Computed values

We ran PBEsol, with HSE06's band energies on TbTe₂Tl (R3̄m, no. 166) and found that its electron mobility along c, where the crystal is tetragonal, trigonal or hexagonal is 33 cm²/(V s).